Simulation summary

- monoclinic P21/c HfO2 with 3.12% cation-site Mg doping and 1.56% of O sites vacant for charge compensation, lattice-matched to the polar phase's (111) plane under +2% biaxial strain, own minimum-energy orientation, cation disorder from a single Hf31MgO63 SQS: r2SCAN+rVV10 Bader charge of Mg (average) 1.76 e, Bader charge of Hf (average) 2.72 e, Bader charge of O (average) -1.36 e
- intermediate of the gas-phase abstraction MoO2I2 + SiH3 → MoO2I + SiH3I, doublet, with both the old and the new bonds, off the path: PBE0-D3(BJ)//ωB97X-D3(BJ) (remark: not checked against measurements) H − H(separated reactants) at 298 K -97.4 kJ/mol
- free-standing brookite TiO2(111) slab with 5 cation layers, indices based on a 9.2 × 5.4 × 5.1 Å unit cell, bare surfaces: r2SCAN+rVV10 (remark: not checked against measurements) mean cation–anion bond length in cation layer 1 (numbered from the surface, average of the two faces) 1.900 Å, mean cation–anion bond length in cation layer 2 (numbered from the surface, average of the two faces) 1.940 Å, mean cation–anion bond length in cation layer 3 (numbered from the surface, average of the two faces) 1.942 Å
- the reaction CCCC* → CCC* + C* on Al-terminated θ-CuAl2(001): optB88-vdW//rev-vdW-DF2 (remark: not checked against measurements; the surface itself rearranges) reaction energy E_rxn, non-interacting separate adsorbates 0.01 eV
- amorphous multicomponent oxide with In, Ga and Zn cations in a mole ratio of 2:1:1, Ga atom (bonded to 4 O at 1.82 to 1.91 Å) (the higher in coupling of 2 such), melt-quench model no. 1, without defects: r2SCAN with semicore states (remark: such values missed their lab check; a learned potential made the glass) ⁷¹Ga quadrupole coupling constant (C_Q) 22.5 MHz
- gas-phase electron-impact dissociative ionization CHCl2Br + e⁻ → H⁺ + CCl2Br + 2e⁻: CCSD(T)//ωB97X-D3(BJ) thermochemical threshold E_th(0 K) 17.57 eV
- amorphous ternary oxide containing indium and gallium in a mole ratio of 2 to 1, Ga atom (bonded to 5 O; 3.32 Å from the defect) at an O vacancy (charge +2; the missing O was bonded to 3 In and 1 Ga; nearest metals Ga at 2.1 Å, In at 2.2 Å, In at 2.6 Å, In at 2.6 Å and Ga at 3.3 Å): LAK on r2SCAN geometries (remark: such values missed their lab check; a learned potential made the glass) ⁷¹Ga quadrupole coupling constant (C_Q) -9.6 MHz
- rutile tin(IV) oxide in P4_2/mnm, oxygen-site vacancy (V_{O}), charge +2, atom: Sn with 5 O at 1.97 to 2.05 Å, 2.3 Å from the defect: HSE06 ΔSCF on r2SCAN geometries (remark: such values missed their lab check, which had only other elements) ΔBE(Sn 3d) vs. defect-free bulk 1.21 eV
- otherwise H-covered Si(110), band of the symmetric Si-H stretch of SiH3 bonded to Si (one mode per cell) at the reacting site before the step Si2H5* → SiH* + SiH4(g) (at two bonded surface atoms (Si-Si2H5 and Si-H)), 1.3 nm² cell: PBEsol average length of the stretching bonds 1.500 Å
- the gas-phase reaction SiHMe3 → SiMe3 + H: PBE0-D3(BJ) d(Si-H) to the leaving ligand in the reactant 1.493 Å, Wiberg-Mayer bond order to the leaving group (total) 0.92, relaxed bond stiffness (inverse compliance) of the bond being cleaved 271 N/m, Q_Bader(L), L = leaving ligand, reactant geometry -0.69 e, vertical bond dissociation energy, electronic energy only 391 kJ/mol
- the gas-phase abstraction ZrCl4 + CH3 → ZrCl3 + CH3Cl: ωB97M-V//ωB97X-D3(BJ) (remark: this method missed its lab check on transition metals' reaction enthalpies) Δ_rH(298 K) 115.9 kJ/mol, ΔG of reaction at 100 °C and 1 bar 109.4 kJ/mol, ΔG of reaction at 200 °C and 1 bar 108.2 kJ/mol, ΔG of reaction at 300 °C and 1 bar 107.3 kJ/mol, ΔG of reaction at 400 °C and 1 bar 106.6 kJ/mol
- gallium monoarsenide (GaAs), nickel atom occupying a gallium lattice site (Ni_{Ga}), net magnetization 3 μB (q = 0), 2 μB (q = -1): DD-r2SCAN (remark: such values missed their lab check) vertical emission energy for radiative capture of an electron by the defect in charge state 0 0.96 eV, vertical optical transition energy for electron ionization at q = -1 1.23 eV, vertical emission energy for radiative capture of a hole by the defect in charge state -1 0.11 eV, vertical photoionization energy for hole emission from charge state 0 0.39 eV